Calculated properties

β-Si3N4(0001) with 6.0 NH2 and 6.0 NH per nm², etch step (*N)2(*NH)Si(OH) + H2O(g) → (*N)2Si(OH)2···*NH2 (H2O adding across the Si-N back bond (to *NH)), 1.50 nm² cell by rev-vdW-DF2//r2SCAN+rVV10 (remark: r2SCAN+rVV10 missed its lab check on barriers) => activation energy E_a with respect to the adsorbed reactant state 1.96 eV, saddle-point energy relative to the separated-reactant asymptote 1.43 eV, reverse barrier height 0.45 eV
pseudomorphic Ru overlayer on Hf(0001), overlayer coverage Θ = 1 monolayer by r2SCAN+rVV10 (remark: the slab's magnetism may be an artefact) => electronic work function (EWF) 4.20 eV, nearest-neighbour distance between first-layer atoms and substrate Hf atoms 2.54 Å, surface-layer spin moment per atom, magnitude, from Hirshfeld analysis 0.00 μ_B, first moment of the top layer's d-projected DOS relative to E_F -0.88 eV
H-passivated 2×1 Si(100) surface with each dimer atom capped by a single H, one impact of a neutral 50 eV Ar atom, incident along the normal, on a line that passes 1.92 Å from Si 1.2 Å below the top and 0.14 Å from Si 2.5 Å below the top, slab at 0 K, depths below the host's highest atom, negative above it by r2SCAN molecular dynamics (remark: one trajectory, not a mean) => projectile–nearest-atom separation at 0.8 fs 3.02 Å, projectile–nearest-atom separation at 5 fs 2.80 Å, projectile–nearest-atom separation at 9.2 fs 2.74 Å, projectile–nearest-atom separation at 13.4 fs 2.77 Å, projectile–nearest-atom separation at 17.7 fs 2.36 Å, projectile–nearest-atom separation at 22.1 fs 1.95 Å
IrCl2(a) → IrCl(a) + Cl(a) on the Ir(111) facet by harmonic transition-state theory on rev-vdW-DF2 (remark: this method missed its lab check on barriers; a bond is so stretched that an adsorbate may be little more than its pieces) => log10 k_fwd (s⁻¹) at 200 °C 10.1, log10 k_fwd (s⁻¹) at 300 °C 10.5, log10 k_fwd (s⁻¹) at 400 °C 10.8
solid W(C4H6)3 (C4H6 has SMILES C=CC=C), molecular crystal, space group P63/m, 2 formula units per primitive cell, hypothetical packing copied from the Mo analogue, an ordered model of a disordered crystal by r2SCAN-D4//rev-vdW-DF2 (remark: the same calculation in rev-vdW-DF2 missed its lab check on differences between like compounds) => sublimation energy excluding zero-point and thermal contributions 85.7 kJ mol⁻¹, sublimation enthalpy ΔH_sub at 298 K 80.9 kJ mol⁻¹, van der Waals (D4) contribution to the static-lattice sublimation energy 58.6 kJ mol⁻¹
MoPt2Si3 (space group Pmc21), r2SCAN structure, axes a < c < b by r2SCAN + spin-orbit coupling + Boltzmann transport with a constant mean free path (remark: the same calculation in r2SCAN missed its lab check; so anisotropic that a polycrystal's value can lie far from the mean) => Hall carrier density at 295 K from the absolute value of the average Hall coefficient 7.81 ×10²² cm⁻³, Hall mobility per nanometre of carrier mean free path (T = 295 K) 0.314 cm2/V·s
alpha-arsenic triselenide, Mg_i by r2SCAN+rVV10 => nearest-neighbor Mg-Se distance (charge state +2) 2.65 Å, nearest-neighbor Mg-Se distance (charge state +1) 2.66 Å, nearest-neighbor Mg-Se distance (charge state 0) 2.57 Å
melt-quenched amorphous InGaZnO4 (quench rate 270 K/ps), O atom (bonded to 1 In and 3 Zn; 3.91 Å from the defect) at an O vacancy holding one H (charge +1; as H on metal; the missing O was bonded to 2 In and 2 Zn; nearest metals Zn at 2.0 Å, Zn at 2.0 Å, In at 2.1 Å, Zn at 3.2 Å and Ga at 3.3 Å) by DFT-r2SCAN (remark: such values missed their lab check; a learned potential made the glass; includes a lasting rearrangement of the glass) => ¹⁷O quadrupole coupling constant (C_Q) 3.13 MHz, η (EFG) 0.82